Computed values

Crystal & System & Method & Remark & Cl 2p3/2 BE (vs. E$_{vac}$ of the adsorbate-free surface, one-point calibration to experiment) [eV] \\
\hline
amorphous SiO2 with 4.1 Si-CH3 per nm² & Cl atom (bonded to Si of the surface) of reacted BCl3 (split into CH3BCl2 (with CH3 from the slab, with no bond to the surface) and Cl (on Si)), coverage 0.69 per nm² & HSE06 ΔSCF on r2SCAN+rVV10 geometries & its lab check passed, but had no case like this; one small patch, and a learned potential made the glass; other products may be lower & 204.87 \\
clean α-Al$_2$O$_3$(0001) & Cl atom (bonded to Al of the surface) of reacted SiHCl3 (split into Cl2HSi (on Al and O) and Cl (on Al)), surface concentration Γ = 0.73 nm⁻² & r2SCAN ΔSCF on r2SCAN+rVV10 geometries & its lab check passed, but had no case like this; other products may be lower & 203.53 \\